Simulation summary

compound	system	theory	remark	A_iso(¹³⁹La) [MHz]	lanthanum-139 axial hyperfine parameter b (with A∥ = a + 2b) [MHz]
hexagonal lanthanum(III) oxide	(Al(La) + N(O)) complex, charge +2, spin 1/2, on the O site with 4 La at a mean 2.39 Å, about C1 symmetry, nucleus: La with 7 O at 2.33 to 2.82 Å and 1 N at 2.88 Å, 2.88 Å from the atom with the most spin	PBEsol on HSE06 geometries	the isotropic part lacks core polarization	-12.2	4.05